Simulation summary

Calculations on AlZrTe3Cl in P-3m1 with r2SCAN+D4 yield a bulk modulus of 20 GPa.